Calculations on gaseous Ti(CH3CH(CH2)O)(CH3CH(CH3)O)3 with ωB97M-V//ωB97X-D3(BJ) yield a ground-state multiplicity of 2.

Calculations on a 5-atom Mn cluster on Mo(110) (lowest form found, unreacted with the surface) with PBEsol (remark: the same calculation in r2SCAN+rVV10 missed its lab check) yield a binding energy per atom relative to isolated adatoms (positive = bound) of 0.39 eV, an energy to remove one atom from the cluster as an isolated adatom of 0.51 eV, a cohesive energy per atom of the adsorbed cluster, including its bonding to the surface, vs. free atoms (positive = bound) of 4.09 eV and a fragmentation energy into adsorbed clusters of 3 and 2 atoms of 0.71 eV.

Calculations on Nb on Mo's site next to interstitial H in 2H-MoS2 [P63/mmc] (2H polytype, at the measured lattice, charge 0) with r²SCAN (remark: such values missed their lab check, which had only other elements) yield an initial-state S 2p core-level shift ΔEB with respect to the perfect crystal for the atom at 0.9 Å from the defect centre of 1.22 eV, an initial-state EB(defective) − EB(pristine) for S 2p, averaged over 2 atoms 2.5 Å from the defect center of -0.30 eV, an initial-state S 2p core-level shift ΔEB with respect to the perfect crystal for the atom at 3.1 Å from the defect centre of -0.24 eV, an initial-state S 2p core-level shift ΔEB with respect to the perfect crystal for the atom at 3.4 Å from the defect centre of 0.07 eV, an initial-state EB(defective) − EB(pristine) for Mo 3d, averaged over 2 atoms 3.6 Å from the defect center of -0.14 eV and an initial-state S 2p core-level binding energy shift relative to the pristine crystal, averaged over 2 atoms at 3.9 Å from the defect center (lower value of 2 inequivalent site types at that distance) of -0.33 eV.

With r2SCAN ΔSCF on r2SCAN+rVV10 geometries, we obtain for an F atom (in F5Mo; bonded to Mo, and to Y of the surface) of reacted MoF6 (split into F5Mo (on O and Y) and F (on Y)) on bare bixbyite Y2O3(111) (coverage 0.52 per nm²) (remark: not checked against measurements; other products may be lower) an initial-state contribution to the F 1s core-level shift relative to F bonded to Mo in gas-phase MoF6 of -1.70 eV.

With r²SCAN, we obtain for a V_O–F complex near the m-HfO2(001)/a-SiO2 interface (1.5 Å from interface 1 in m-HfO2) (remark: one site in one model; a metastable level in HSE06; the same calculation in HSE06 missed its lab check) a defect level (+1/0) measured from the valence band edge of monoclinic HfO2 of 4.32 eV and a defect level (0/-1) measured from the valence band edge of monoclinic HfO2 of 3.87 eV.

Calculations on purple gold [Fm-3m, No. 225] with PBEsol + non-self-consistent spin-orbit coupling on rescaled r2SCAN geometries (remark: not checked against measurements) yield a bulk Sharvin conductance per unit area in the [1-21] direction at room temperature of 0.691 ×10¹⁵ S/m².

Calculations on a Ga atom (with a share of the trapped electrons; neighbours O at 1.85, 1.97, 2.06 and 2.27 Å; nearest metal Zn at 2.74 Å; 1.43 Å from the defect) at an O vacancy (charge 0; the missing O was bonded to 2 In and 1 Ga; nearest metals Ga at 1.4 Å, In at 2.0 Å, In at 2.0 Å, Ga at 3.1 Å and Zn at 3.1 Å) in amorphous InGaZnO4 of low density (4.75 g/cm³) with r2SCAN ΔSCF (remark: not checked against measurements; a learned potential made the glass) yield a ΔBE(Ga 2p) relative to the Ga mean in the defect-free film of -0.75 eV.

Calculations on the water-mediated, AcOH-assisted scission of the Si–N bond in Si(NH2)3–N(SiH3)2 (silicon nitride cluster model) in aqueous solution (3 additional explicit water molecules, 1 M etchant, associative mechanism) with LC-ωPBE-D3(BJ)/SMD//B3LYP-D4 (remark: this method missed its lab check; probably overstates the barrier, as another protonated group would leave first; ωB97M-V's Si-N barriers are far below those from measured etch rates) yield a Gibbs energy of activation at 25 °C taken as the largest increase from the reactants or any preceding minimum on or off the reaction path of 61.5 kJ/mol and a log10 of the Eyring rate constant per bond (s⁻¹) at 25 °C and 1 M etchant of 2.0.

Calculations on a near-interface carbon interstitial in Al2O3/4H-SiC(0001) (Al2O3/4H-SiC(000-1) C-face interface 2, 0.6 Å into the amorphous Al2O3, neighbours 1 C, 1 O at q = +2 and 1 Al, 1 C, 1 O at q = -4) with HSE06 (remark: one site in one model; a metastable level; the glass itself may hold the carrier; includes a wider rearrangement of the stack; this method missed its lab check; includes rebonding) yield an E_vert(0 → -1) − EV in 4H-SiC of 3.77 eV, an E(q = -1, geometry of q = 0) − E(q = -1, relaxed geometry) of 0.78 eV, an E_vert(-1 → 0) − EV in 4H-SiC of 1.49 eV, an E(q = 0, geometry of q = -1) − E(q = 0, relaxed geometry) of 1.51 eV and a configuration-coordinate difference ΔQ between the 0 and -1 charge states of 2.7 amu^½ Å.

With r2SCAN-D4//ωB97X-D3(BJ), we obtain for the gas-phase ligand exchange SiH2I2 + Si(CH3)3(N(CH3)2) → SiH2IN(CH3)2 + SiI(CH3)3 (remark: not checked against measurements) an activation enthalpy ΔH‡ at 298 K for the singlet pathway from isolated reactants of 92.9 kJ/mol.

With r2SCAN on HSE06 geometries, we obtain for Ge_Si–S_Si in elemental silicon (charge +1, spin 1/2, about C3v symmetry, nucleus: S with 3 Si at 2.34 Å, part of the defect, 2.87 Å from the atom with the most spin) (remark: the isotropic part lacks core polarization) an isotropic hyperfine parameter a for ³³S of 196 MHz and a dipolar part T of the ³³S hyperfine tensor (A∥ = A_iso + 2T) of 0.52 MHz.

With ωB97M-V/SMD//B3LYP-D4 with no outer waters, we obtain for aqueous [Hf(HPO4)(OH)(H2O)4]⁺ (pentagonal bipyramidal, singlet, ligand bound by 2 phosphoryl O, protonated at phosphoryl O; ligand, in any protonation state: phosphate) a HOMO energy of -10.696 eV, a LUMO level (possibly a diffuse orbital) of 0.400 eV, a Gibbs energy of solvation in a continuum solvent of -594.6 kJ/mol and a dipole moment μ about the centre of mass of 30.90 D.

With harmonic transition-state theory on rev-vdW-DF2, we obtain for the reaction Mo((CH3)3CN)2* → Mo((CH3)3CN)* + (CH3)3CN* on Mo/N-terminated β-Mo2N(001) (remark: this method missed its lab check on barriers; the program warned about an electronic state) a log10 k_fwd (s⁻¹) at 200 °C of -5.6, a log10 k_fwd (s⁻¹) at 300 °C of -2.3, a log10 k_fwd (s⁻¹) at 400 °C of 0.0 and a log10 of the reverse rate constant in s⁻¹ at 300 °C, per site at unit coverages of 7.6.

With PBEsol, we obtain for the [001] step on the (110) surface of metallic rhodium [Fm-3m, No. 225] (obtained from the unreconstructed stepped (650) surface with single-layer steps and 14.7 Å terraces) (remark: the same calculation in r2SCAN+rVV10 missed its lab check; not converged with the slab's thickness or the k-mesh) an energy to form one repeat length of step edge of 288 meV and a step line energy of 76.4 meV/Å.

With LAK on r2SCAN geometries, we obtain for an In atom (bonded to 5 O; 2.75 Å from the defect) at an O vacancy holding one H (charge +1; as H on metal; the missing O was bonded to 3 In and 1 Zn; nearest metals In at 2.2 Å, In at 2.3 Å, Zn at 2.7 Å, In at 2.7 Å and Zn at 3.6 Å) in amorphous phase of In-Ga-Zn-O with 10:1:1 cation stoichiometry (remark: such values missed their lab check, which had only other elements; a learned potential made the glass) a ¹¹⁵In nuclear quadrupole coupling constant (C_Q) of -418 MHz.

Calculations on an O atom (bonded to 3 Ga at 1.88 to 1.90 Å) in a-Ga-Zn-O (cation ratio Ga:Zn = 2:1) (defect-free quenched configuration #4) with r²SCAN (remark: such values missed their lab check; a learned potential made the glass) yield a C_Q (e²qQ/h) of ¹⁷O of 5.99 MHz and an asymmetry parameter η of the electric field gradient tensor of 0.09.